Simulation summary

Q: What does DFT-r2SCAN give for Y3CoZn (P-1)?
A: The elastic constant (C24) is 7.9 GPa, the elastic constant (C25) is -2.7 GPa, the elastic constant (C26) is 2.0 GPa, the elastic constant (C34) is -7.3 GPa, the elastic constant (C35) is 0.4 GPa and the elastic constant (C36) is -2.8 GPa.

Task: estimate the DFT-r2SCAN result for Zr2CrNiIr2Al2 (P-4m2).
Answer: sizes of spin moments (with spin-orbit coupling, Cr) 3.17 μB, sizes of spin moments (with spin-orbit coupling, Ni) 0.76 μB and net spin moment (with spin-orbit coupling) 2.05 μB per formula unit

Task: estimate the r²SCAN+rVV10 result for tetragonal CaGeTe2 (No. 123).
Answer: electron mass (in the ab plane) 0.092 m_e and electron mass (along c) 0.32 m_e

Q: What does r²SCAN+rVV10 give for monoclinic Ba3Au8Bi3 (No. 12)?
A: The mean Bader charge (Ba) is 1.35 e, the mean Bader charge (Au) is -0.57 e and the mean Bader charge (Bi) is 0.17 e.

Q: What does r²SCAN+rVV10 give for monoclinic C16H14BrNO2 (No. 4)?
A: The field gradient Vzz (N) is -9.68 ×10²¹ V/m², the field gradient's asymmetry (N) is 0.28, the quadrupole coupling size (N) is 4.78 MHz, the highest NQR line (N) is 3.92 MHz, the field gradient Vzz (Br) is 73.6 ×10²¹ V/m² and the field gradient's asymmetry (Br) is 0.06.

Q: What does DFT-r2SCAN give for tetragonal Ti2MoMn (No. 123)?
A: The quadrupole coupling size (Mo) is 1.56 MHz, the highest NQR line (Mo) is 0.468 MHz, the field gradient Vzz (Mn) is -1.73 ×10²¹ V/m², the field gradient's asymmetry (Mn) is 0.00, the quadrupole coupling size (Mn) is 13.8 MHz and the highest NQR line (Mn) is 4.14 MHz.

Task: estimate the DFT-r2SCAN result for Pd2PtGa2 (Cmc21).
Answer: width of hyperbolic range 0.00 eV and mean interband ε2 from 800 to 2500 nm 36

Task: estimate the DFT-r2SCAN result for tetragonal NiAu2Sn2 (No. 141).
Answer: interband ε2 (3 eV) 13 and interband ε2 (5 eV) 5.8

Q: What does DFT-r2SCAN give for rhombohedral Ag6Zn (No. 166)?
A: The field gradient Vzz (Zn) is -0.19 ×10²¹ V/m², the field gradient's asymmetry (Zn) is 0.00, the quadrupole coupling size (Zn) is 0.565 MHz and the highest NQR line (Zn) is 0.170 MHz.

Q: What does r²SCAN+U give for fresnoite-type Ba2VSi2O8?
A: The electrons per atom (filled shells, O 2p) is 5.1 and the band centre from the valence band top (filled shells, O 2p) is -3.88 eV.

Task: estimate the DFT-HSE06 result for monoclinic CsRbTlBr3 (No. 11).
Answer: theoretical least direct gap 4.19 eV, theoretical band gap with spin-orbit coupling 3.90 eV and theoretical least direct gap with spin-orbit coupling 4.00 eV

Task: estimate the r²SCAN+rVV10 result for RbTiCl5 (Imm2).
Answer: electron mass (along a) 5.4 m_e

Q: What does r²SCAN + spin-orbit coupling give for MgPSe2S (C2/m)?
A: The valence spin splitting is 0.00 meV, the valence spin splitting coefficient α is 0.00 eV Å, the conduction spin splitting is 0.00 meV and the conduction spin splitting coefficient α is 0.00 eV Å.

Task: estimate the r²SCAN + spin-orbit coupling result for tetragonal KMgHBr2 (No. 123).
Answer: valence spin splitting 0.00 meV, valence spin splitting coefficient α 0.00 eV Å, conduction spin splitting 0.00 meV and conduction spin splitting coefficient α 0.00 eV Å

Task: estimate the r²SCAN+rVV10 result for Sn2P2O7 (C2/c).
Answer: electron effective mass 2.40 electron masses

Q: What does r²SCAN+U give for orthorhombic Ni2VBO6 (No. 62)?
A: The distance to the next valence band of its spin is 0.00 eV.